{"compound": "wurtzite gallium mononitride", "system": "neutral Ga-site vacancy (V_Ga), 36-site supercell", "method": "r2SCAN", "net spin magnetisation per cell [μB]": 3, "maximum site-projected spin moment [μB]": 0.502}
{"compound": "cubic iron thiochromite", "space_group": "Fd-3m", "system": "neutral S self-interstitial (S_i), 28-site supercell", "method": "r2SCAN", "remark": "doubtful: the result may owe much to the strain of another method's geometry", "net spin magnetisation per cell [μB]": 9.899}
{"compound": "rhombohedral AlGaIn2O6", "space_group": "R3", "system": "neutral Al-site vacancy (V_Al), 40-site supercell", "method": "PBE", "remark": "doubtful", "net spin magnetisation per cell [μB]": 2.998}
{"compound": "orthorhombic Ti2ZrHfO8", "space_group": "Pmm2", "system": "neutral Zr self-interstitial (Zr_i), 24-site supercell", "method": "PBE", "remark": "doubtful", "net spin magnetisation per cell [μB]": 0.125, "maximum site-projected spin moment [μB]": 0.043}
{"compound": "willemite-II trisilicon tetranitride", "space_group": "I-43d", "system": "S substitutional on N (S_N), 1 out of 16", "method": "MS2", "remark": "doubtful", "net spin magnetisation per cell [μB]": 0.482, "maximum site-projected spin moment [μB]": 0.020}
{"compound": "orthorhombic ZrSc2SrO6", "space_group": "Pmc21", "system": "neutral Sc self-interstitial (Sc_i), 40-site supercell", "method": "PBEsol", "net spin magnetisation per cell [μB]": 1, "maximum site-projected spin moment [μB]": 0.203}
{"compound": "MgLi6Cl8 Suzuki phase", "system": "neutral Cl-site vacancy (V_Cl) (5-fold site), 30-site supercell", "method": "PBEsol", "net spin magnetisation per cell [μB]": 1, "maximum site-projected spin moment [μB]": 0.053}
{"compound": "monoclinic ordered Ga0.2Al0.8P", "space_group": "Cm", "system": "neutral P-site vacancy (V_P) (site 3 of 5), 30-site supercell", "method": "PBE", "remark": "doubtful: the moment doesn't fit the electron count, so bands are partly filled on this k-mesh", "net spin magnetisation per cell [μB]": 0.750, "maximum site-projected spin moment [μB]": 0.073}
{"compound": "PbSnF4", "space_group": "C2221", "system": "In substituting for Sn, 1 in 4", "method": "PBEsol", "remark": "doubtful", "net spin magnetisation per cell [μB]": 1}
{"compound": "perovskite potassium trifluoronickelate", "system": "Tl substitutional on K (Tl_K), 1 out of 6", "method": "PBEsol", "net spin magnetisation per cell [μB]": 0.001, "maximum site-projected spin moment [μB]": 1.508}
{"compound": "trigonal Ge11Si", "space_group": "P3m1", "system": "neutral Cu interstitial (Cu_i), 36-site supercell", "method": "PBE", "remark": "doubtful", "net spin magnetisation per cell [μB]": 0.245, "maximum site-projected spin moment [μB]": 0.069}
{"compound": "rhombohedral ordered Ga0.25Al0.75N", "space_group": "R-3m", "system": "neutral N-site vacancy (V_N) (next to 6 Al), 32-site supercell", "method": "PBE", "remark": "doubtful", "net spin magnetisation per cell [μB]": 0.278, "maximum site-projected spin moment [μB]": 0.010}
{"compound": "ferroelectric lithium metatantalate", "space_group": "R3c", "system": "neutral Li antisite on the Ta site (Li_Ta), 40-site supercell", "method": "PBE", "net spin magnetisation per cell [μB]": 4, "maximum site-projected spin moment [μB]": 0.746}
{"compound": "tetragonal SnTi2Pb3O9", "space_group": "P4mm", "system": "neutral H interstitial (H_i), 30-site supercell", "method": "PBEsol", "remark": "doubtful: the moment doesn't fit the electron count, so bands are partly filled on this k-mesh", "net spin magnetisation per cell [μB]": 0.877, "maximum site-projected spin moment [μB]": 0.188}
{"compound": "trigonal MgCd2S3", "space_group": "P3m1", "system": "neutral Mg-site vacancy (V_Mg), 24-site supercell", "method": "LDA", "remark": "doubtful: the moment doesn't fit the electron count, so bands are partly filled on this k-mesh", "net spin magnetisation per cell [μB]": 1.232, "maximum site-projected spin moment [μB]": 0.277}
{"compound": "TiNbO4", "space_group": "I-4m2", "system": "Zr substituting for Ti, 1 in 5", "method": "HSE06", "net spin magnetisation per cell [μB]": 3.907, "maximum site-projected spin moment [μB]": 0.575}